Relaxed structures from a DFT study of AlH(CH3) adsorbed on Al-terminated Al3Ta(110) precovered with 8.6 CH3O per nm²

They can include metastable forms and reference structures, such as a clean host or a free molecule. Learned potentials proposed many of the starting structures, and made any amorphous part.

A slab (Al67C13H40O12Ta18), relaxed in rev-vdW-DF2 with the first 48 atoms held:
150
Lattice="10.8783 0 0 -2.7196 12.8247 0 0 0 25" pbc="T T F"
Al 1.36 2.138 6
Al 4.079 2.138 6
Al 6.799 2.138 6
Al 9.518 2.138 6
Al -1.36 6.412 6
Al 1.36 6.412 6
Al 4.079 6.412 6
Al 6.799 6.412 6
Al -1.36 10.687 6
Al 1.36 10.687 6
Al 4.079 10.687 6
Al 6.799 10.687 6
Al 0 0 7.36
Ta 2.72 0 7.36
Al 5.439 0 7.36
Ta 8.159 0 7.36
Ta 0 4.275 7.36
Al 2.72 4.275 7.36
Ta 5.439 4.275 7.36
Al 8.159 4.275 7.36
Al 0 8.55 7.36
Ta 2.72 8.55 7.36
Al 5.439 8.55 7.36
Ta 8.159 8.55 7.36
Al 1.36 2.138 8.72
Al 4.079 2.138 8.72
Al 6.799 2.138 8.72
Al 9.518 2.138 8.72
Al -1.36 6.412 8.72
Al 1.36 6.412 8.72
Al 4.079 6.412 8.72
Al 6.799 6.412 8.72
Al -1.36 10.687 8.72
Al 1.36 10.687 8.72
Al 4.079 10.687 8.72
Al 6.799 10.687 8.72
Ta 0 0 10.079
Al 2.72 0 10.079
Ta 5.439 0 10.079
Al 8.159 0 10.079
Al 0 4.275 10.079
Ta 2.72 4.275 10.079
Al 5.439 4.275 10.079
Ta 8.159 4.275 10.079
Ta 0 8.55 10.079
Al 2.72 8.55 10.079
Ta 5.439 8.55 10.079
Al 8.159 8.55 10.079
Al 4.076 2.124 11.448
Al 6.787 2.124 11.447
Al -1.363 10.694 11.418
Al 1.365 10.669 11.386
Al 4.078 10.678 11.404
Al 6.809 10.697 11.426
Al 1.362 2.121 11.455
Al 9.526 2.119 11.455
Al -1.366 6.445 11.546
Al 1.357 6.413 11.485
Al 4.078 6.419 11.499
Al 6.792 6.438 11.541
Ta -0.024 4.278 12.727
Ta 5.449 4.277 12.718
Ta 8.153 8.633 12.71
Ta 0.007 12.768 12.687
Ta 5.446 12.802 12.688
Al 8.153 4.175 12.778
Ta 2.72 8.556 12.848
Al 5.443 0.012 12.943
Al 2.713 4.246 12.897
Al -0.017 8.619 12.918
Al 5.433 8.651 12.955
Al -2.704 12.764 12.955
Al 1.333 10.763 14.034
Al 4.147 10.831 14.083
Al 1.381 2.143 14.185
Al 6.84 2.119 14.224
Al 9.577 2.131 14.229
Al 4.171 2.199 14.184
Al 6.817 10.77 14.25
Al 1.242 6.426 14.251
Al 4.089 6.391 14.277
Al -1.335 10.672 14.259
O 8.025 7.122 14.534
Al 9.477 5.719 14.624
Al 6.712 5.589 14.702
O 2.632 6 15.442
O 0.074 1.813 15.498
O 2.786 2.053 15.45
O 8.224 2.264 15.527
O 5.484 1.899 15.554
O -0.132 6.534 15.632
Al 2.635 9.07 15.612
O 5.391 6.365 15.714
C 7.865 7.914 15.749
H 6.919 8.46 15.663
H 1.42 10.418 15.697
H 8.69 8.627 15.838
O 8.155 5.13 15.884
O 3.894 10.458 15.893
O -1.122 10.344 15.985
O 6.813 11.113 15.985
H 1.933 0.267 16.117
H 3.71 0.289 16.116
H 1.599 4.36 16.17
H 8.916 0.394 16.254
C 2.813 0.891 16.312
H 3.368 4.305 16.397
C 2.489 4.959 16.411
C 8.218 1.205 16.517
H 5.605 3.764 16.501
H 3.082 12.279 16.503
H 7.216 0.783 16.566
H 7.829 7.26 16.631
C 5.436 2.697 16.74
H -0.054 8.281 16.765
C 0.14 2.136 16.888
C -0.191 7.202 16.906
C 3.606 11.407 16.925
H 1.109 2.594 17.128
C 5.273 6.786 17.083
H 4.452 2.599 17.216
H 10.226 2.846 17.151
C 8.34 4.723 17.231
H 5.299 7.882 17.153
C 6.811 10.514 17.241
C -0.816 10.839 17.247
H 0.226 11.214 17.304
H 2.808 1.217 17.365
H 7.851 3.76 17.421
H 9.416 4.62 17.44
H 2.368 5.4 17.415
H -1.167 7.027 17.373
H 5.898 9.906 17.407
H 7.686 9.862 17.408
H 4.543 11.724 17.4
H 0.02 1.22 17.488
H 8.479 1.63 17.499
H 6.201 2.359 17.452
H 4.327 6.424 17.498
C 2.54 8.508 17.544
H 0.589 6.799 17.561
H -1.498 11.655 17.557
H 6.101 6.371 17.673
H 2.46 7.433 17.732
H 2.957 10.946 17.682
H 7.937 5.477 17.93
H 3.469 8.852 18.029
H -0.912 10.036 18.007
H 6.834 11.292 18.033
H 1.703 8.997 18.068

A slab (Al67C13H40O12Ta18), relaxed in rev-vdW-DF2 with the first 48 atoms held:
150
Lattice="10.8783 0 0 -2.7196 12.8247 0 0 0 25" pbc="T T F"
Al 1.36 2.138 6
Al 4.079 2.138 6
Al 6.799 2.138 6
Al 9.518 2.138 6
Al -1.36 6.412 6
Al 1.36 6.412 6
Al 4.079 6.412 6
Al 6.799 6.412 6
Al -1.36 10.687 6
Al 1.36 10.687 6
Al 4.079 10.687 6
Al 6.799 10.687 6
Al 0 0 7.36
Ta 2.72 0 7.36
Al 5.439 0 7.36
Ta 8.159 0 7.36
Ta 0 4.275 7.36
Al 2.72 4.275 7.36
Ta 5.439 4.275 7.36
Al 8.159 4.275 7.36
Al 0 8.55 7.36
Ta 2.72 8.55 7.36
Al 5.439 8.55 7.36
Ta 8.159 8.55 7.36
Al 1.36 2.138 8.72
Al 4.079 2.138 8.72
Al 6.799 2.138 8.72
Al 9.518 2.138 8.72
Al -1.36 6.412 8.72
Al 1.36 6.412 8.72
Al 4.079 6.412 8.72
Al 6.799 6.412 8.72
Al -1.36 10.687 8.72
Al 1.36 10.687 8.72
Al 4.079 10.687 8.72
Al 6.799 10.687 8.72
Ta 0 0 10.079
Al 2.72 0 10.079
Ta 5.439 0 10.079
Al 8.159 0 10.079
Al 0 4.275 10.079
Ta 2.72 4.275 10.079
Al 5.439 4.275 10.079
Ta 8.159 4.275 10.079
Ta 0 8.55 10.079
Al 2.72 8.55 10.079
Ta 5.439 8.55 10.079
Al 8.159 8.55 10.079
Al 6.801 2.143 11.435
Al 9.52 2.142 11.433
Al 9.493 6.41 11.439
Al 1.354 10.691 11.431
Al 6.81 10.664 11.411
Al 1.357 2.151 11.468
Al 4.075 2.155 11.452
Al 1.358 6.424 11.468
Al 4.074 6.418 11.466
Al 6.792 6.411 11.451
Al 4.08 10.68 11.453
Al -1.353 10.676 11.57
Ta 2.709 0.026 12.743
Ta -0.01 4.311 12.688
Ta 5.44 4.292 12.686
Ta 8.137 8.507 12.731
Ta 5.443 12.809 12.68
Al 5.441 0.09 12.89
Al 10.863 0.054 12.895
Al 2.716 4.26 12.878
Al 8.157 4.278 12.89
Al -0.022 8.48 12.884
Al 5.451 8.527 12.906
Ta 2.712 8.561 12.861
Al 6.776 10.741 14.046
Al 1.246 10.764 14.076
Al 4.093 2.198 14.244
Al 6.784 2.192 14.168
Al 9.564 2.203 14.16
Al 4.092 6.307 14.239
Al 6.799 6.354 14.223
Al 4.108 10.836 14.197
Al 1.386 2.191 14.257
Al 1.328 6.3 14.265
Al 9.524 6.365 14.253
O 8.394 10.122 14.776
Al -1.124 11.562 14.882
H 0.129 10.284 15.362
O 0 2.032 15.539
O 8.183 2.179 15.455
O 8.152 6.142 15.531
O 5.453 6.484 15.538
Al 2.647 8.785 15.469
O 5.577 10.499 15.495
O 2.651 10.915 15.515
O 5.478 2.023 15.564
O 2.744 2.482 15.55
O 2.719 6.14 15.567
O -0.02 6.493 15.591
H 7.659 0.227 15.931
H 7.522 8.6 15.884
H -1.582 8.723 15.976
C 8.364 9.29 15.965
H -0.161 4.013 16.195
H 5.532 4.028 16.166
H 8.128 4.165 16.208
H 5.413 0.011 16.336
C 8.202 1.073 16.375
H 5.201 8.343 16.431
O -1.55 12 16.543
H 9.24 0.764 16.56
C -0.135 2.988 16.605
C 5.591 3.015 16.601
H 3.557 4.536 16.595
C 8.131 5.188 16.603
C 2.412 11.817 16.629
H 1.791 4.699 16.747
C 2.736 5.25 16.696
C 5.47 7.312 16.701
H 0.276 8.214 16.749
C 2.731 1.772 16.801
H 1.837 1.143 16.866
H 3.614 1.126 16.88
C -0.036 7.163 16.853
H 8.285 9.911 16.862
C 5.822 10.83 16.872
H 1.341 11.777 16.87
H 6.724 11.454 16.959
H 6.557 2.911 17.109
H 6.477 7.313 17.145
H 9.808 2.801 17.15
H 7.229 5.344 17.214
H 9.018 5.321 17.238
H 7.726 1.367 17.325
H 0.698 2.886 17.308
H 4.795 2.876 17.341
H -1.051 7.148 17.274
H 4.97 11.377 17.294
H 4.756 6.927 17.443
C 2.666 8.781 17.468
H 5.971 9.913 17.464
H 2.983 11.484 17.505
H 2.751 2.502 17.63
H 2.866 5.838 17.618
H 0.646 6.657 17.552
H 3.576 9.285 17.833
H -0.512 10.659 17.776
C -1.122 11.586 17.806
H 2.633 7.791 17.938
H 1.81 9.357 17.857
H -0.508 12.365 18.305
H -1.987 11.392 18.473

A slab (Al67C13H40O12Ta18), relaxed in rev-vdW-DF2 with the first 48 atoms held:
150
Lattice="10.8783 0 0 -2.7196 12.8247 0 0 0 25" pbc="T T F"
Al 1.36 2.138 6
Al 4.079 2.138 6
Al 6.799 2.138 6
Al 9.518 2.138 6
Al -1.36 6.412 6
Al 1.36 6.412 6
Al 4.079 6.412 6
Al 6.799 6.412 6
Al -1.36 10.687 6
Al 1.36 10.687 6
Al 4.079 10.687 6
Al 6.799 10.687 6
Al 0 0 7.36
Ta 2.72 0 7.36
Al 5.439 0 7.36
Ta 8.159 0 7.36
Ta 0 4.275 7.36
Al 2.72 4.275 7.36
Ta 5.439 4.275 7.36
Al 8.159 4.275 7.36
Al 0 8.55 7.36
Ta 2.72 8.55 7.36
Al 5.439 8.55 7.36
Ta 8.159 8.55 7.36
Al 1.36 2.138 8.72
Al 4.079 2.138 8.72
Al 6.799 2.138 8.72
Al 9.518 2.138 8.72
Al -1.36 6.412 8.72
Al 1.36 6.412 8.72
Al 4.079 6.412 8.72
Al 6.799 6.412 8.72
Al -1.36 10.687 8.72
Al 1.36 10.687 8.72
Al 4.079 10.687 8.72
Al 6.799 10.687 8.72
Ta 0 0 10.079
Al 2.72 0 10.079
Ta 5.439 0 10.079
Al 8.159 0 10.079
Al 0 4.275 10.079
Ta 2.72 4.275 10.079
Al 5.439 4.275 10.079
Ta 8.159 4.275 10.079
Ta 0 8.55 10.079
Al 2.72 8.55 10.079
Ta 5.439 8.55 10.079
Al 8.159 8.55 10.079
Al 1.358 2.149 11.376
Al 6.803 2.127 11.445
Al -1.324 6.415 11.44
Al -1.389 10.67 11.364
Al 1.348 10.684 11.382
Al 4.082 10.691 11.39
Al 9.529 2.147 11.547
Al 1.376 6.448 11.487
Al 6.791 6.387 11.463
Al 6.781 10.665 11.475
Al 4.06 2.103 11.599
Al 4.078 6.439 11.635
Ta 8.184 0 12.742
Ta 0.074 4.3 12.727
Ta 8.147 8.511 12.702
Ta -0.074 12.726 12.656
Ta 5.453 4.234 12.805
Ta 2.696 8.675 12.804
Al 2.739 4.305 12.882
Al 8.187 4.254 12.874
Al 5.437 8.486 12.931
Al -0.032 8.608 12.88
Al 2.709 12.807 12.894
Al 8.145 12.777 12.879
Al 1.519 2.065 13.954
Al -1.379 10.646 14.004
Al 6.855 2.085 14.138
Al 4.195 10.802 14.053
Al 1.284 10.866 14.085
Al -1.26 6.306 14.186
Al 6.856 6.388 14.256
Al 1.571 6.539 14.257
Al 6.857 10.576 14.309
O -0.075 2.698 14.764
Al 4.334 2.762 14.876
Al 9.404 1.288 14.952
Al 4.411 5.421 15.049
O 2.67 2.106 15.423
O 0.049 6.858 15.424
Al 2.58 8.998 15.425
O 5.538 1.534 15.467
O 8.082 2.462 15.503
O 8.294 6.103 15.522
O 5.408 10.404 15.534
O 8.371 10.645 15.504
O 2.782 6.108 15.709
O 5.655 6.568 15.723
H 1.365 10.488 15.733
H 0.983 4.144 15.796
C 0.105 3.512 15.95
H -1.339 8.282 16.035
H 0.319 8.863 15.999
H -0.775 4.155 16.058
H 2.537 12.395 16.104
H 2.978 0.196 16.231
C -0.3 7.985 16.239
O 4.447 4.009 16.303
C 5.724 0.513 16.441
O 10.008 0.722 16.537
C 2.501 1.152 16.498
H 7.003 3.923 16.451
H 4.835 8.288 16.529
H 6.802 0.34 16.573
H 6.602 8.202 16.56
H 1.427 0.974 16.654
C 7.698 3.114 16.708
C 5.68 7.617 16.689
H 0.242 2.873 16.834
C 8.343 6.164 16.943
H -1.002 10.78 16.929
C -2.101 10.854 16.866
C 5.473 10.887 16.882
H 6.054 11.815 16.916
C 2.379 5.841 17.064
H 8.575 3.523 17.221
H 2.231 4.766 17.223
H -2.419 11.847 17.2
H 9.266 5.687 17.311
H 1.439 6.362 17.273
H 8.331 7.203 17.305
H -0.18 7.738 17.306
H 4.462 11.061 17.269
H 5.276 0.805 17.405
H 2.949 1.56 17.418
H 7.2 2.409 17.39
H 7.478 5.646 17.377
C 2.66 9.073 17.445
H 5.957 10.132 17.524
H 8.333 10.077 17.51
C 4.646 3.857 17.703
H 5.645 7.199 17.71
H 2.699 10.134 17.738
H 3.149 6.207 17.76
C 9.694 0.954 17.882
H 5.26 2.969 17.905
H 1.713 8.688 17.853
H 3.472 8.551 17.966
H 8.62 0.804 18.11
H 5.17 4.738 18.112
H 9.952 1.979 18.218
H 3.689 3.745 18.24
H 10.257 0.257 18.535

A slab (Al67C13H40O12Ta18), relaxed in rev-vdW-DF2 with the first 48 atoms held:
150
Lattice="10.8783 0 0 -2.7196 12.8247 0 0 0 25" pbc="T T F"
Al 1.36 2.138 6
Al 4.079 2.138 6
Al 6.799 2.138 6
Al 9.518 2.138 6
Al -1.36 6.412 6
Al 1.36 6.412 6
Al 4.079 6.412 6
Al 6.799 6.412 6
Al -1.36 10.687 6
Al 1.36 10.687 6
Al 4.079 10.687 6
Al 6.799 10.687 6
Al 0 0 7.36
Ta 2.72 0 7.36
Al 5.439 0 7.36
Ta 8.159 0 7.36
Ta 0 4.275 7.36
Al 2.72 4.275 7.36
Ta 5.439 4.275 7.36
Al 8.159 4.275 7.36
Al 0 8.55 7.36
Ta 2.72 8.55 7.36
Al 5.439 8.55 7.36
Ta 8.159 8.55 7.36
Al 1.36 2.138 8.72
Al 4.079 2.138 8.72
Al 6.799 2.138 8.72
Al 9.518 2.138 8.72
Al -1.36 6.412 8.72
Al 1.36 6.412 8.72
Al 4.079 6.412 8.72
Al 6.799 6.412 8.72
Al -1.36 10.687 8.72
Al 1.36 10.687 8.72
Al 4.079 10.687 8.72
Al 6.799 10.687 8.72
Ta 0 0 10.079
Al 2.72 0 10.079
Ta 5.439 0 10.079
Al 8.159 0 10.079
Al 0 4.275 10.079
Ta 2.72 4.275 10.079
Al 5.439 4.275 10.079
Ta 8.159 4.275 10.079
Ta 0 8.55 10.079
Al 2.72 8.55 10.079
Ta 5.439 8.55 10.079
Al 8.159 8.55 10.079
Al 6.791 2.124 11.435
Al 9.525 2.124 11.437
Al -1.366 10.695 11.383
Al 1.363 10.666 11.443
Al 6.8 10.694 11.436
Al 1.366 2.135 11.457
Al 4.078 2.131 11.452
Al -1.349 6.433 11.537
Al 1.37 6.409 11.489
Al 4.076 6.409 11.498
Al 6.791 6.43 11.529
Al 4.075 10.67 11.464
Ta -0.013 4.271 12.741
Ta 5.456 4.274 12.741
Ta 8.163 8.606 12.694
Ta -0.001 12.797 12.703
Ta 5.442 12.803 12.674
Al 8.16 4.177 12.78
Al 5.451 0.03 12.876
Al 10.871 0.022 12.879
Al 2.722 4.228 12.923
Al -0.007 8.542 12.902
Ta 2.724 8.553 12.879
Al 5.459 8.563 12.935
Al -1.356 10.697 14.039
Al 1.259 10.826 14.14
Al 1.386 2.097 14.236
Al 4.079 2.131 14.229
Al 6.791 2.117 14.191
Al 9.56 2.114 14.192
Al 6.85 10.746 14.215
Al 4.14 10.823 14.225
Al 1.271 6.369 14.269
Al 4.136 6.4 14.287
O 8.144 7.055 14.544
Al 6.753 5.595 14.705
Al 9.533 5.61 14.685
O 5.446 1.881 15.549
O 8.18 2.126 15.507
O 2.697 6.074 15.496
O 5.531 10.675 15.546
O 8.32 10.87 15.472
O 0.023 1.852 15.554
O 2.736 2.162 15.604
Al 2.283 8.951 15.56
H 0.657 9.843 15.571
O 2.775 10.933 15.595
O -0.09 6.438 15.724
O 5.484 6.452 15.741
C 8.105 7.868 15.742
H 7.213 8.493 15.676
H 8.996 8.504 15.776
O 8.16 5.074 15.931
H 2.776 0.11 15.994
H 7.41 0.283 16.143
H 9.15 0.484 16.372
C 8.187 1.005 16.416
H -0.299 3.736 16.379
H 5.863 3.733 16.409
H 3.498 4.369 16.368
H 1.728 4.478 16.392
C 2.753 1.072 16.538
C 2.653 5.052 16.498
H -2.38 12.684 16.486
H 2.601 12.803 16.474
H 8.052 7.234 16.639
H 5.019 8.948 16.578
C -0.045 2.709 16.694
C 5.498 2.731 16.694
C 5.534 9.903 16.744
C -2.39 11.606 16.69
C 2.585 11.749 16.77
H -0.016 8.062 17.035
H 4.5 2.848 17.135
C -0.118 6.969 17.057
H 6.563 9.7 17.071
H 1.859 1.102 17.172
H 3.636 1.14 17.185
H 0.923 2.741 17.211
C 5.324 6.557 17.16
H -1.437 11.308 17.159
H 1.61 11.488 17.21
H 7.988 3.542 17.327
C 8.215 4.613 17.277
H 8.017 1.368 17.444
H 10.068 2.342 17.392
H 4.39 7.081 17.387
H 7.666 11.377 17.384
H 6.169 2.297 17.451
H 2.694 5.512 17.5
H -1.066 6.719 17.546
H 5.024 10.457 17.547
H 3.375 11.542 17.505
H 5.285 5.556 17.621
H 0.703 6.538 17.644
H 6.162 7.119 17.602
C 2.447 8.674 17.555
H 9.22 4.769 17.692
H 7.499 5.169 17.904
H 2.463 7.626 17.88
H 3.344 9.155 17.969
H 1.584 9.148 18.052

A slab (Al67C13H40O12Ta18), relaxed in rev-vdW-DF2 with the first 48 atoms held:
150
Lattice="10.8783 0 0 -2.7196 12.8247 0 0 0 25" pbc="T T F"
Al 1.36 2.138 6
Al 4.079 2.138 6
Al 6.799 2.138 6
Al 9.518 2.138 6
Al -1.36 6.412 6
Al 1.36 6.412 6
Al 4.079 6.412 6
Al 6.799 6.412 6
Al -1.36 10.687 6
Al 1.36 10.687 6
Al 4.079 10.687 6
Al 6.799 10.687 6
Al 0 0 7.36
Ta 2.72 0 7.36
Al 5.439 0 7.36
Ta 8.159 0 7.36
Ta 0 4.275 7.36
Al 2.72 4.275 7.36
Ta 5.439 4.275 7.36
Al 8.159 4.275 7.36
Al 0 8.55 7.36
Ta 2.72 8.55 7.36
Al 5.439 8.55 7.36
Ta 8.159 8.55 7.36
Al 1.36 2.138 8.72
Al 4.079 2.138 8.72
Al 6.799 2.138 8.72
Al 9.518 2.138 8.72
Al -1.36 6.412 8.72
Al 1.36 6.412 8.72
Al 4.079 6.412 8.72
Al 6.799 6.412 8.72
Al -1.36 10.687 8.72
Al 1.36 10.687 8.72
Al 4.079 10.687 8.72
Al 6.799 10.687 8.72
Ta 0 0 10.079
Al 2.72 0 10.079
Ta 5.439 0 10.079
Al 8.159 0 10.079
Al 0 4.275 10.079
Ta 2.72 4.275 10.079
Al 5.439 4.275 10.079
Ta 8.159 4.275 10.079
Ta 0 8.55 10.079
Al 2.72 8.55 10.079
Ta 5.439 8.55 10.079
Al 8.159 8.55 10.079
Al 6.789 2.123 11.446
Al 9.527 2.119 11.447
Al -1.367 10.692 11.421
Al 1.362 10.67 11.385
Al 4.077 10.676 11.405
Al 6.808 10.695 11.424
Al 1.361 2.126 11.454
Al 4.077 2.126 11.453
Al -1.362 6.445 11.544
Al 1.359 6.418 11.492
Al 4.078 6.418 11.499
Al 6.791 6.438 11.543
Ta -0.019 4.287 12.723
Ta 5.455 4.273 12.726
Ta 8.152 8.627 12.708
Ta -0.001 12.774 12.688
Ta 5.443 12.795 12.679
Al 8.159 4.184 12.774
Al 5.438 0.009 12.927
Al 2.717 4.249 12.905
Al -0.016 8.611 12.923
Ta 2.721 8.566 12.855
Al 5.434 8.651 12.957
Al 8.166 12.761 12.964
Al 1.311 10.77 14.028
Al 4.133 10.842 14.088
Al 1.388 2.124 14.179
Al 6.834 2.117 14.217
Al 9.589 2.147 14.191
Al 4.161 2.187 14.201
Al 6.81 10.739 14.244
Al 1.265 6.415 14.273
Al 4.122 6.41 14.273
Al -1.348 10.674 14.257
O 8.06 7.093 14.537
Al 9.498 5.691 14.649
Al 6.73 5.574 14.711
O 5.488 1.843 15.545
O 0.068 1.885 15.513
O 2.776 2.084 15.471
O 8.239 2.186 15.503
O 2.688 6.038 15.454
Al 2.611 9.108 15.626
O 5.431 6.4 15.716
O -0.106 6.505 15.659
H 6.943 8.421 15.668
H 1.349 10.398 15.686
C 7.896 7.886 15.752
H 8.712 8.61 15.837
H 7.731 0.199 15.895
O 8.165 5.088 15.894
O 3.802 10.562 15.899
O -1.167 10.346 15.982
O 6.749 11.029 15.978
H 1.983 4.203 16.116
H 3.573 0.264 16.152
H 1.804 0.424 16.278
C 2.754 0.96 16.38
C 8.292 1.015 16.358
C 2.654 5.003 16.442
H 9.321 0.653 16.465
H -0.055 3.745 16.456
H 5.776 3.664 16.535
H 3.101 12.444 16.48
H 3.657 4.583 16.572
H 7.871 7.23 16.632
C 5.474 2.622 16.744
C 0.061 2.676 16.706
H -0.043 8.276 16.763
C -0.172 7.197 16.922
C 3.471 11.508 16.927
C 5.266 6.684 17.114
H 4.465 2.635 17.174
C 6.691 10.438 17.233
C -0.911 10.855 17.249
H 7.872 1.267 17.344
H 1.004 2.538 17.251
C 8.271 4.684 17.256
H 4.231 6.973 17.3
H 0.121 11.25 17.337
H 2.857 1.326 17.415
H 10.11 2.366 17.354
H 8.004 3.626 17.365
H 2.301 5.418 17.401
H -1.146 7.023 17.392
H 5.923 7.506 17.43
H 5.776 9.824 17.357
H 7.565 9.792 17.446
H 6.163 2.187 17.481
H -1.619 11.659 17.53
H 4.36 11.712 17.54
H 9.305 4.818 17.607
H 0.611 6.813 17.584
C 2.526 8.585 17.572
H 2.683 11.092 17.57
H 5.496 5.785 17.709
H 2.426 7.52 17.807
H 7.613 5.299 17.893
H 3.46 8.94 18.04
H -1.016 10.054 18.011
H 6.675 11.219 18.022
H 1.696 9.103 18.079

A slab (Al66C12H36O12Ta18), relaxed in rev-vdW-DF2 with the first 48 atoms held:
144
Lattice="10.8783 0 0 -2.7196 12.8247 0 0 0 25" pbc="T T F"
Al 1.36 2.138 6
Al 4.079 2.138 6
Al 6.799 2.138 6
Al 9.518 2.138 6
Al -1.36 6.412 6
Al 1.36 6.412 6
Al 4.079 6.412 6
Al 6.799 6.412 6
Al -1.36 10.687 6
Al 1.36 10.687 6
Al 4.079 10.687 6
Al 6.799 10.687 6
Al 0 0 7.36
Ta 2.72 0 7.36
Al 5.439 0 7.36
Ta 8.159 0 7.36
Ta 0 4.275 7.36
Al 2.72 4.275 7.36
Ta 5.439 4.275 7.36
Al 8.159 4.275 7.36
Al 0 8.55 7.36
Ta 2.72 8.55 7.36
Al 5.439 8.55 7.36
Ta 8.159 8.55 7.36
Al 1.36 2.138 8.72
Al 4.079 2.138 8.72
Al 6.799 2.138 8.72
Al 9.518 2.138 8.72
Al -1.36 6.412 8.72
Al 1.36 6.412 8.72
Al 4.079 6.412 8.72
Al 6.799 6.412 8.72
Al -1.36 10.687 8.72
Al 1.36 10.687 8.72
Al 4.079 10.687 8.72
Al 6.799 10.687 8.72
Ta 0 0 10.079
Al 2.72 0 10.079
Ta 5.439 0 10.079
Al 8.159 0 10.079
Al 0 4.275 10.079
Ta 2.72 4.275 10.079
Al 5.439 4.275 10.079
Ta 8.159 4.275 10.079
Ta 0 8.55 10.079
Al 2.72 8.55 10.079
Ta 5.439 8.55 10.079
Al 8.159 8.55 10.079
Al 1.367 2.13 11.371
Al 6.82 2.111 11.449
Al -1.355 6.433 11.425
Al 1.379 6.45 11.45
Al -1.388 10.676 11.402
Al 1.325 10.702 11.395
Al 4.078 10.686 11.394
Al 6.787 6.395 11.466
Al 6.783 10.653 11.492
Al 4.081 2.086 11.566
Al 9.546 2.152 11.613
Al 4.074 6.44 11.613
Ta 0.054 4.388 12.671
Ta 8.145 8.514 12.724
Ta 2.672 8.653 12.715
Ta 5.442 4.2 12.761
Ta -0.065 12.775 12.772
Ta 5.452 12.788 12.765
Al 2.706 4.272 12.851
Al 8.2 4.271 12.886
Al -0.032 8.566 12.895
Al 2.732 12.741 12.886
Al 8.131 12.754 12.852
Al 5.43 8.519 12.951
Al 1.166 2.13 13.94
Al 1.333 10.67 14.045
Al 6.897 2.079 14.142
Al -1.406 10.623 14.074
Al 4.053 10.661 14.107
Al -1.283 6.359 14.228
Al 1.492 6.48 14.184
Al 6.79 6.337 14.269
Al 6.712 10.754 14.365
Al 4.285 2.586 14.664
O 2.74 1.492 14.886
Al 4.318 5.284 14.966
Al 9.255 1.061 15.162
O 5.557 1.529 15.444
O 0.01 2.057 15.379
O 8.109 2.508 15.507
O 8.253 6.084 15.513
O 2.79 6.186 15.541
O 0.095 6.867 15.45
O 8.239 10.882 15.505
O 5.235 10.479 15.588
O 5.569 6.366 15.762
H -0.484 4.006 15.965
H 2.692 12.339 15.965
H 1.534 0.328 16.127
O 4.024 3.788 16.119
H -0.873 8.596 16.068
C 2.522 0.803 16.152
H 0.905 8.656 16.167
H 3.286 0.026 16.265
C 0.136 3.161 16.304
H 1.186 3.499 16.328
C 0.024 8.008 16.315
H 4.46 8.051 16.271
C 5.768 0.475 16.384
H 6.226 8.214 16.401
H 6.928 3.88 16.489
H 6.843 0.385 16.591
C 5.381 7.532 16.57
C 7.694 3.126 16.722
O 9.21 0.273 16.755
C 2.502 6.272 16.945
C 8.308 6.3 16.918
C 8.379 10.549 16.886
H 2.567 1.527 16.981
H 8.215 9.468 17.046
C 4.918 10.525 16.983
H 3.87 10.206 17.127
H 8.546 3.621 17.204
H 1.607 5.681 17.192
H 2.333 7.321 17.226
H 8.297 7.377 17.157
H -1.479 10.801 17.225
H 5.225 0.677 17.322
H -0.161 2.837 17.311
H 9.232 5.861 17.327
H 7.276 2.382 17.421
H 7.442 5.829 17.404
H -0.028 7.682 17.368
H 5.059 11.546 17.36
C 4.3 3.605 17.507
H 3.351 5.899 17.53
H 7.65 11.118 17.471
H 5.337 7.254 17.637
H 5.571 9.848 17.555
H 4.82 2.652 17.673
H 4.953 4.412 17.88
C 9.701 0.595 18.021
H -0.068 0.653 18.05
H 3.365 3.608 18.093
H 9.312 1.559 18.408
H 6.683 12.645 18.758
